First-principles data

crystal, theory, remark, barrier to pass through the sheet from its deepest site [eV]
"one V atom on free-standing monolayer 1T-SnS2 with two S vacancies, one in each face and as close as they can be", rev-vdW-DF2 on r2SCAN+rVV10 geometries, not checked against measurements; may not be converged; assumes that the spin changes freely; a lower state that displaces an atom of the sheet isn't counted, 1.56